antiparallel bilayer of Bi2Te3 sliding from AbCaB CbAcB to AbCaB AcBaC stacking, sites labeled bottom to top, uppercase for anions and lowercase for cations; r2SCAN+rVV10 (remark: not checked against measurements); 2D elastic stiffness c11 (single layer) 61.5 N/m; 2D elastic stiffness c12 (single layer) 16.1 N/m
bilayer of WSSe (Se-W-S from the bottom) over WSSe (S-W-Se from the bottom) along the sliding path from AbA BcB to AbA CaC, P⊥ = 8 GPa, sites bottom → top, anions uppercase; DFT-LDA (remark: not checked against measurements); 2D elastic stiffness c11 (single layer) 145.8 N/m; 2D elastic stiffness c12 (single layer) 27.4 N/m